MgZn4S4Se (space group R3m) was studied in DFT-PBEsol, where its lowest zone-center optical phonon frequency (negative if imaginary) equals 41.01 cm-1, its orientationally averaged electronic relative permittivity ε$_r$,∞ equals 5.884, its n$_∞$ (orientational average) equals 2.426 and its extraordinary minus ordinary refractive index equals -0.028.
Within DFT-PBEsol, tungsten trioxide (space group P-42$_1$m) (-0.75% (100) biaxial strain) is found to have a lowest zone-center optical phonon frequency (negative if imaginary) of 57.60 cm-1.
Zn4SSe2Te (space group Pmm2) was studied in DFT-r2SCAN, where its lowest zone-center optical phonon frequency (negative if imaginary) equals 53.54 cm-1.
MgCd2O3 (space group Immm) was studied in DFT-PBEsol, where its lowest zone-center optical phonon frequency (negative if imaginary) equals 110.8 cm-1.
Within DFT-HSE06, MnCaSi$_2$O$_6$ (space group R-3) (under uniaxial strain of -3% in the [11-20] direction) is found to have a lowest zone-center optical phonon frequency (negative if imaginary) of 130.4 cm-1.
Hf$_2$B (space group R3m) was studied in SevenNet-l3i5 (machine-learned potential), where its lowest zone-center optical phonon frequency (negative if imaginary) equals 47.74 cm-1.
Within DFT-PBEsol, TiTlAuAg$_2$Se$_4$ (space group P-42m) is found to have a lowest zone-center optical phonon frequency (negative if imaginary) of 28.28 cm-1, an orientationally averaged electronic relative permittivity ε$_r$,∞ of 8.182 and a n$_∞$ (orientational average) of 2.860.
PtHgCl$_6$ (space group C2/m) (under uniaxial strain of -1.5% in the [001] direction) was studied in MACE-MPA-0+D3(BJ) (machine-learned potential), where its lowest zone-center optical phonon frequency (negative if imaginary) equals 24.01 cm-1.